First-principles data

1. SnCdLi2S4 (space group Pmn2_1, No. 31): DFT-HSE06 computed bandgap 3.1 eV [experimental value: band gap = 3.26 eV (orthorhombic)]
2. RuSn3Ti16O40 (space group P1, No. 1): DFT-HSE06 computed bandgap 2.4 eV
3. SnHgCu2Te3S (space group Cm, No. 8): r²SCAN+rVV10 bulk modulus B 56 GPa
4. Ca7GeRu16O48 (space group P31m, No. 157): DFT-r2SCAN formation enthalpy -1.6 eV/atom